Calculated properties

Q: What does CHGNet 0.3.0 (machine-learned potential) give for CrFe3Li4O8 [P2/m] (-0.8% equibiaxial strain in (001))?
A: The average volume per atom is 9.3 Å3/atom.

Task: estimate the LDA+U result for MgTaVO6 [Cm].
Answer: average volume per atom 11.3 Å3/atom

Q: What does PBEsol+D3(BJ) give for Bi2FInO4 [C2/m] (-1.6% equibiaxial strain in (001))?
A: The average volume per atom is 13.5 Å3/atom.

Task: estimate the PBEsol result for Al3MgRh4 [Cmmm].
Answer: average volume per atom 13.4 Å3/atom

Task: estimate the SevenNet-l3i5 (machine-learned potential) result for AsNdSc [I4/mmm].
Answer: average volume per atom 23.8 Å3/atom

Q: What does PBEsol give for Co7Zr [Fm-3m]?
A: The average volume per atom is 11.4 Å3/atom.

Q: What does PBEsol give for GeO4Ti [I-4]?
A: The average volume per atom is 21.0 Å3/atom.

Task: estimate the MACE-MPA-0 (machine-learned potential) result for CoMg2N4P [I-42m].
Answer: average volume per atom 11.0 Å3/atom